At the HISS level, F on O's site next to a vacancy of In in bixbyite In2O3 (Ia-3) (on the In site with 6 O neighbours at a mean 2.19 Å, net spin 1 μB at charge +1 and 0 μB at charge 0) (remark: one charge is never the lowest (negative U); the host also self-traps holes; such values missed their lab check) shows an E_em^vert (h⁺ capture, initial q = 0) of 0.76 eV.
According to PBEsol on r2SCAN geometries, osmium diffusion via vacancies in titanium carbosilicide (P63/mmc) (on the Si sublattice, in a pair with one Si vacancy) (remark: the same calculation in r2SCAN missed its lab check) has a diffusion activation energy at constant vacancy concentration of 0.73 eV.
According to rev-vdW-DF2, the band of the O-H stretch of weakly hydrogen-bonded OH bonded to Si (one mode per cell) at the reacting site after the step O-H* + HfCl4 → O-HfCl3* + HCl on Si(111), with one OH on each top Si atom (1.2 nm² cell) (remark: not checked against measurements; an idealized termination; the product may have lower forms) has an out-of-plane IR intensity per cell of 130 km/mol.
At the harmonic transition-state theory on optB88-vdW//rev-vdW-DF2 level, the reaction Ru(chd)(CO)3* → Ru(CO)3* + chd* on Ru(10-15) precovered with 5.9 NH per nm² (1.69 nm² cell, chd: 1,3-cyclohexadiene) (remark: the same calculation in rev-vdW-DF2 missed its lab check on clean surfaces' barriers; the layer rearranges into a higher form than its reference, and a lower one may exist; an adsorbed state may be short-lived; the search may have missed a lower arrangement of the layer; DFT didn't follow the whole path; may be too fast, as any rise to the separated fragments isn't counted) shows a decadic logarithm of the forward rate coefficient in s⁻¹ at 200 °C of -2.1, a decadic logarithm of the forward rate coefficient in s⁻¹ at 300 °C of 0.5 and a decadic logarithm of the forward rate coefficient in s⁻¹ at 400 °C of 2.4.